crystal, space group, system, functional, remark, result, lab value
Mg2Hg2ZnCd3S8, Pm, -, PBEsol, doubtful: it relaxed to a cell whose proportions differ from the given one's by over 8%, hole mass (harmonic mean over directions) 0.349 m_e; energy of mixing from MgHgZn2S4 and MgHgCd2S4 in the R3m structure 1.647 meV/atom, -
niobium gallium carbide (Nb2GaC), R-3m, "(11-20) slab, 6.2 Å film", PBEsol, -, work function 3.7 eV, -
TiCo3Ni5, Imm2, -, PBEsol, -, mean distance from Co to its 12 nearest neighbours 2.476 Å, -
zinc selenide (ZnSe), R3m, "(11-20) slab, 8.0 Å film", PBEsol, -, ionization energy 5.8 eV, ZnSe (phase not stated): ionisation energy = 6.82 eV (photothreshold)
Ta3Mo5, P4/mmm, "neutral Ta-on-Mo antisite (next to 8 Mo), 32-atom cell", r2SCAN, -, density of states within about 0.4 eV of the Fermi level 0.580 states/eV per atom, -
SrAuAs, P-6m2, -, r²SCAN+SOC, doubtful: it includes the strain energy of another functional's geometry, energy of formation -1.1 eV/atom, -
Y3Zn4Ga4, C2/m, "neutral O interstitial defect, 33-atom cell", r2SCAN, -, density of states within about 0.4 eV of the Fermi level 0.227 states/eV per atom, -
boron monoselenide (BSe), R3m, "atomically thin sheet, 2 layers", r²SCAN+D3(BJ), doubtful: the cell may not be fully relaxed, cleavage energy 0.3 J/m2, -
hexagonal Mn3Ga, -, -, LDA, not the ground state, density of states within about 0.4 eV of the Fermi level 1.272 states/eV per atom; spin polarisation near the Fermi level -3.77 %; largest spin moment on one atom 2.874 μB, "ordered moment = 2.4 μB (D0_19, for Mn)"
LiLuSTe, P3m1, -, PBEsol, -, elastic Debye temperature 188.4 K, -
InGaAl3Sb5, P1, "Zn incorporated on the Al sublattice (site 3 of 3), 1 in 9", r2SCAN, doubtful, substitution energy 0.5 eV, -
ordered CdS0.5Se0.5(110) surface, I41/amd, 3.9 Å film, HSE06, doubtful: this k-mesh is coarse for a metal, ionization energy 5.8 eV, -
CaRuPtSi2, I-4m2, "neutral Ca-on-Pt antisite, 25-atom cell", PBEsol, -, density of states within about 0.4 eV of the Fermi level 0.479 states/eV per atom, -
Zr2Ti3NbN6, Pm, "neutral Zr-on-Ti antisite (site 3 of 3), 24-atom cell", r²SCAN+rVV10, -, density of states within about 0.4 eV of the Fermi level 0.373 states/eV per atom, -
In3NP2(110) surface, Cmc21, 11.5 Å film, N12, -, calculated smallest direct gap 0.874 eV, -
Pb3GeSe4, C2/m, -, r²SCAN+rVV10, -, bulk modulus 24 GPa, -